{"compound": "Mg8Pt2Bi3", "space_group": "#65", "method": "PET-OMat-S (machine-learned potential)", "frequency of the lowest Γ-point optical mode (negative values denote imaginary frequencies) [cm-1]": 46.45}
{"compound": "BaSn2Ge2", "space_group": "I4/mmm", "method": "GGA-PBEsol", "frequency of the lowest Γ-point optical mode (negative values denote imaginary frequencies) [cm-1]": 62.18}
{"compound": "CaY4Rh5", "space_group": "#123", "method": "GGA-PBEsol", "frequency of the lowest Γ-point optical mode (negative values denote imaginary frequencies) [cm-1]": 41.14}
{"compound": "RuIr2Cu2Al4", "space_group": "#119", "method": "GGA-PBEsol", "frequency of the lowest Γ-point optical mode (negative values denote imaginary frequencies) [cm-1]": 55.91}
{"compound": "Ti4IrRh", "space_group": "#123", "method": "PET-OMAD-S (machine-learned potential)", "frequency of the lowest Γ-point optical mode (negative values denote imaginary frequencies) [cm-1]": 103.0}
{"compound": "CdHg2SeTe2", "space_group": "Imm2", "method": "MACE-MPA-0 (machine-learned potential)", "frequency of the lowest Γ-point optical mode (negative values denote imaginary frequencies) [cm-1]": 23.91}
{"compound": "BaCo2Ga5", "space_group": "Immm", "method": "GGA-PBEsol", "frequency of the lowest Γ-point optical mode (negative values denote imaginary frequencies) [cm-1]": 43.65}
{"compound": "In5N3P2", "space_group": "R3m", "method": "GGA-PBEsol", "frequency of the lowest Γ-point optical mode (negative values denote imaginary frequencies) [cm-1]": 36.41}
{"compound": "ScRhCu2", "space_group": "#139", "method": "PET-OMAD-S (machine-learned potential)", "frequency of the lowest Γ-point optical mode (negative values denote imaginary frequencies) [cm-1]": 140.9}
{"compound": "ThIrBi", "space_group": "F-43m", "method": "PET-MAD-S 1.6+D3(BJ) (machine-learned potential)", "frequency of the lowest Γ-point optical mode (negative values denote imaginary frequencies) [cm-1]": 107.3}
{"compound": "Nb4Pt", "space_group": "#69", "method": "SevenNet-l3i5 (machine-learned potential)", "frequency of the lowest Γ-point optical mode (negative values denote imaginary frequencies) [cm-1]": 48.81}
{"compound": "Ag3Cu", "space_group": "#166", "method": "MACE-MPA-0 (machine-learned potential)", "frequency of the lowest Γ-point optical mode (negative values denote imaginary frequencies) [cm-1]": 26.78}